SnAl11Mg17 (Cm, monoclinic) by r2SCAN meta-GGA → states at the Fermi level per eV per atom of its element (Al 3p) 0.30, states at the Fermi level per eV per atom of its element (Sn 5s) 0.084, states at the Fermi level per eV per atom of its element (Sn 5p) 0.28
MnMgF4 (Cmmm, orthorhombic) by r2SCAN+U → distance to the next valence band of its spin 0.06 eV, distance to the valence top of the other spin 2.95 eV
Cu2SbTe (P-6m2, hexagonal) by r2SCAN meta-GGA → states at the Fermi level 0.43 per eV per atom
Pd8MgAs2 (Cm, monoclinic) by r2SCAN meta-GGA → nearest neighbours (Pd–As) 2.47 Å, nearest neighbours (Mg–Pd) 2.67 Å